Computed values

[r2SCAN with half a core hole] InGaZnO4 with an amorphous structure, O atom (of a hydroxyl; neighbours In at 2.15 Å (which has 6 O), In at 2.25 Å (6 O), In at 2.51 Å (6 O); H at 0.991 Å; 0.99 Å from the defect) at interstitial H (charge +1; as a hydroxyl; nearest metals In at 2.5 Å, In at 2.7 Å, Ga at 2.7 Å, Ga at 2.9 Å and In at 3.1 Å), broadening width 1 eV, energies corrected to reproduce the experimental peak in ZnO (remark: such values missed their lab check; a learned potential made the glass): oxygen K-edge XAS onset (0.25 Mb cross-section threshold) = 533.42 eV, absorption-weighted mean photon energy ⟨E⟩ at the O K edge from 528 to 548 eV = 539.60 eV, E_peak (O K-edge XAS, peak 1 of 2) = 535.2 eV, O K-edge absorption peak energy (2nd of 2 peaks) = 540.4 eV